Simulation summary

DFT-r2SCAN run on MgPd7Sb2 [I4/mmm] finished: mean ε2 over 800–2500 nm (interband only, no Drude term) = 35
DFT-r2SCAN run on yttrium aluminum germanide (Y12Al7Ge) [I4/mcm] (remark: metallic, and in good metals electrons carry most of the heat) finished: bulk-to-shear modulus ratio = 1.46, longitudinal sound velocity vL = 5.30 km/s, transverse speed of sound = 3.17 km/s, Debye sound velocity vD = 3.51 km/s, Debye temperature = 351 K, glass limit of κ_lat = 0.73 W/m·K